DFT results

CdZn3S2Se2 (R3m), +2.4% biaxial strain in the (11-20) plane, other dimensions held by r²SCAN -> minimum optical phonon frequency ω_min at the Γ point (imaginary modes negative) 40.47 cm⁻¹, average high-frequency dielectric constant 6.019, zero-frequency electronic refractive index (directional average) 2.453
CaMgHf2P4 (P4/mmm) by PBE -> minimum optical phonon frequency ω_min at the Γ point (imaginary modes negative) 51.40 cm⁻¹